[HSE06//r²SCAN+rVV10] hydroxylated monoclinic HfO2(001), with 7.6 bridging OH per nm², after replacing 7.6 OH per nm² by Cl, 1.05 nm² cell: shift of the vacuum level from the unmodified surface (against the potential deep in the slab) = 0.86 eV